At the scalar-relativistic r2SCAN level, an isolated pair of neutral Ti and W atoms (lowest electronic state found, head-on collision, by centre-of-mass energy) (remark: not checked against measurements) shows a classical turning point at 300 eV of 0.836 Å, a classical turning point at 1000 eV of 0.621 Å and a classical turning point at 3000 eV of 0.445 Å.